- α-cristobalite SiO2(101) slab with single (Q3) silanols at a coverage of 4.9 nm⁻², C atom (in C10H10LaO3; bonded to H, O and 2 C; one of 2 alike) of the adsorbed product of the step O-La(C5H5)2* + O3 → O-La(C5H5)(C5H5O3)* (earlier: LaCp3 binds at O-H and loses Cp as CpH), θ = 0.61 nm⁻²: r²SCAN ΔSCF on r²SCAN+rVV10 geometries (remark: not checked against measurements; the product may have lower forms; less sure, as electrons probably drifted into a level that the hole pulls down) core-level C 1s binding-energy shift (relative to C bonded to H, 2 C and La in gaseous LaCp3) 1.69 eV, final-state (screening) part of the C 1s shift (relative to C bonded to H, 2 C and La in gaseous LaCp3) -0.21 eV
- rutile germanium dioxide in P4_2/mnm, Tc dopant on a Ge site, total spin moment of 1 μB in the +2 charge state and 2 μB in the +1 charge state: DD-r²SCAN (remark: such values missed their lab check) PL FWHM (0 K, electron capture, initial charge +2) 0.57 eV